Simulation summary

According to G0W0+BSE, magnesium hexafluorostannate [R-3] (at 10 gigapascals) has a binding energy Eb of the lowest-energy direct exciton of 2.248 eV, an excitation energy of the lowest-lying bright excitonic state of 7.980 eV and a refractive index n at 589 nm with electron-hole interaction of 1.448.
At the r²SCAN level, rubidium hafnium selenide (Rb4HfSe4) [I-42m] (+1.5% (001) biaxial strain) shows a strain-induced change in total energy of 1.631 meV/atom and a direction-averaged in-plane stress σip (positive for tension) of 0.364 GPa.
At the r2SCAN+D3(BJ) level, Sb4S2Se3Te [Pm] (at the lattice parameters of In4S2Se3Te) shows a median optical excitation energy of 2.349 eV.
At the LAK level, WCoNi2Al4 intermetallic [P4/mmm] shows a DOS within ~0.2 eV of EF of 0.331 states/eV per atom, a degree of spin polarisation around EF of 2.46 % and a max. atomic spin moment ms of 1.581 μ_B.
According to SevenNet-0 (machine-learned potential), Cs4SrCaMg2Bi4 [Ama2] (remark: doubtful: it relaxed to a cell whose proportions differ from the given one's by over 8%) has a B0 of 17 GPa.
At the PET-OMAD-S (machine-learned potential) level, magnesium sodium tin sulfide (MgNa2SnS4) [P-42m] shows a B0 of 36 GPa.
At the HSE06+BSE level, Li2TaBiO6 [R3] (+4.5% shear strain between [0001] and [11-20]) shows a binding energy Eb of the lowest-energy direct exciton of 0.454 eV, a reflectivity R(λ = 589 nm) of 19.18 % and a n(589 nm) of 2.559.
According to rev-vdW-DF2, VPtS3Se [Pm] has an E_f of -0.64 eV/atom.
According to r²SCAN, magnesium cobalt gold boride (MgCoAu2B) [P4/mmm] has a magnetic moment per atom of 0.34 μB per atom.
According to PET-OMat-S (machine-learned potential), gold copper gallium sulfide (AuCu2GaS4) [I-42m] has an average volume per atom of 19.6 Å³/atom.
According to HSE06, Ti2FeIr2PdZnGa [I212121] ([100] axis strained by +2.4%, remaining dimensions unchanged) has a calculated electronic band gap of 0.00 eV.
According to PBEsol, Zr3GeP [Cmcm] has an average volume per atom of 19.4 Å³/atom.
According to LDA, MgCuPI [Pmm2] (remark: doubtful: it includes the strain energy of another functional's geometry) has an E_f of -0.34 eV/atom.
At the GFN1-xTB (tight binding) level, niobium titanium selenide (NbTiSe4) [Cmmm] shows a lowest zone-center optical phonon frequency (negative if imaginary) of -29.79 cm-1.
At the HSE06 level, Mg3Cu2Zn2P4 [P-3m1] (-2.4% uniaxial strain along [11-20], other dimensions held) shows a DOS within ~0.4 eV of EF of 0.033 states/eV per atom.
According to PET-OMat-S (machine-learned potential), lanthanum nickel zinc antimonide (La2Ni3ZnSb4) [P-4m2] (under uniaxial strain of -0.5% in the [110] direction) has a strain-induced change in total energy of 0.122 meV/atom and a stress along the uniaxial loading direction (positive for tension) of -0.375 GPa.
According to r²SCAN, In3BAs2Sb2 [P3m1] has a ρ_calc of 5.528 g/cm³, a mean distance to the closest neighbouring atom of 2.526 Å, a lattice parameter a of 4.263 Å, a c lattice constant of 14.29 Å and a mean bond length between the B site and its 4 nearest neighbours of 2.424 Å.
According to PET-OMat-S (machine-learned potential), lithium orthotantalate [P-421m] has a ΔE relative to the Pmn21 configuration of 70.37 meV/atom.
At the SevenNet-0 (machine-learned potential) level, rubidium gold fluoride (RbAuF6) [R-3] (+1% (0001) biaxial strain, out-of-plane dimension fixed) shows a strain-induced change in total energy of 0.323 meV/atom and a direction-averaged in-plane stress σip (positive for tension) of 0.274 GPa.
According to r²SCAN, barium palladium germanide (BaPd3Ge) [Imma] has an average volume per atom of 21.8 Å³/atom.
At the r²SCAN level, AgSbSe [Pnma] (+1.6% uniaxial strain along [001], other dimensions held) shows a strain-induced change in total energy of 1.302 meV/atom and a stress along the uniaxial loading direction (positive for tension) of 0.906 GPa.
According to HSE06+D3(BJ), W3S2Se2Te2 [P3m1] (-3% (0001) biaxial strain) has a calculated minimum direct band gap of 1.083 eV, a strain-induced change in total energy of 32.60 meV/atom and a direction-averaged in-plane stress σip (positive for tension) of -9.168 GPa.
According to PET-OMat-S (machine-learned potential), uranium silver antimonide (UAgSb2) [P4/nmm] has a polycrystalline shear modulus in the Voigt-Reuss-Hill approximation of 36.82 GPa, a Young's modulus (Voigt–Reuss–Hill average) of 93.88 GPa, a C11 of 112.7 GPa, a C12 of 66.04 GPa, a C13 of 48.19 GPa and a C33 of 87.23 GPa.
At the r2SCAN+rVV10 level, AlBNP [C2/m] shows a ρ_calc of 2.707 g/cm³, a mean distance to the closest neighbouring atom of 1.669 Å, a lattice parameter a of 12.46 Å, a b-axis length of 3.215 Å, a c lattice constant of 5.579 Å and a ∠(a, c) of the conventional cell of 114.7 degrees.